First-principles data

a-ZrO2, interstitial O
functional: DFT-HSE06
remark: this method failed its lab check; a learned potential made the glass
standard deviation of the (+1/0) trap level above E_V among sites: 0.27 eV
standard deviation of the (0/-1) trap level above E_V among sites: 0.37 eV
standard deviation of the (-1/-2) trap level above E_V among sites: 0.19 eV
standard deviation of the (0/-2) trap level above E_V among sites: 0.26 eV

a-Al2HfO5, O-site Se
functional: DFT-HSE06
remark: this method failed its lab check; a learned potential made the glass; the carrier often lies away from the defect
standard deviation of the (0/-1) trap level above E_V among sites: 0.34 eV

amorphous TiO2, Eu on Ti's site
functional: DFT-HSE06
remark: this method failed its lab check; a learned potential made the glass
standard deviation of the (0/-1) trap level above E_V among sites: 0.17 eV
standard deviation of the (-1/-2) trap level above E_V among sites: 0.31 eV

a-Al2O3, Cl in an interstitial position
functional: DFT-HSE06
remark: this method failed its lab check; a learned potential made the glass
standard deviation of the (+1/0) trap level above E_V among sites: 0.50 eV
standard deviation of the (0/-1) trap level above E_V among sites: 0.22 eV
standard deviation of the (+1/-1) trap level above E_V among sites: 0.32 eV

a-GeO2, Ge-site Cu
functional: DFT-HSE06
remark: this method failed its lab check; a learned potential made the glass
standard deviation of the (0/-1) trap level above E_V among sites: 0.35 eV
standard deviation of the (-1/-2) trap level above E_V among sites: 0.72 eV
standard deviation of the (0/-2) trap level above E_V among sites: 0.29 eV

amorphous La2O3, Hf on La's site
functional: DFT-HSE06
remark: this method failed its lab check; a learned potential made the glass; the carrier often lies away from the defect
standard deviation of the (+1/0) trap level above E_V among sites: 0.38 eV
standard deviation of the (0/-1) trap level above E_V among sites: 0.37 eV
standard deviation of the (+1/-1) trap level above E_V among sites: 0.25 eV

a-Si2N2O, Si-site Pb
functional: DFT-HSE06
remark: this method failed its lab check in oxides; a learned potential made the glass
standard deviation of the (0/-1) trap level above E_V among sites: 0.31 eV
standard deviation of the (-1/-2) trap level above E_V among sites: 0.57 eV
standard deviation of the (0/-2) trap level above E_V among sites: 0.41 eV

a-ZrSiO4, Si-site Fe
functional: DFT-HSE06
remark: this method failed its lab check; a learned potential made the glass
standard deviation of the (0/-1) trap level above E_V among sites: 0.31 eV
standard deviation of the (-1/-2) trap level above E_V among sites: 0.34 eV

a-SrTiO3, Ti-site Si
functional: DFT-HSE06
remark: this method failed its lab check; a learned potential made the glass
standard deviation of the (+1/0) trap level above E_V among sites: 0.22 eV

a-SnO2, holes trapped by the film itself
functional: DFT-HSE06
remark: this method failed its lab check; a learned potential made the glass
standard deviation of the (+2/+1) trap level above E_V among sites: 0.32 eV
standard deviation of the (+1/0) trap level above E_V among sites: 0.16 eV
standard deviation of the (+2/0) trap level above E_V among sites: 0.17 eV

a-SiO2, Si-site Bi
functional: DFT-HSE06
remark: this method failed its lab check; a learned potential made the glass; HSE06 spreads holes too much in silica
standard deviation of the (+1/0) trap level above E_V among sites: 0.42 eV
standard deviation of the (0/-1) trap level above E_V among sites: 0.08 eV

a-Nb2O5, Ni in an interstitial position
functional: DFT-HSE06
remark: this method failed its lab check; a learned potential made the glass; the carrier often lies away from the defect
standard deviation of the (+1/0) trap level above E_V among sites: 0.15 eV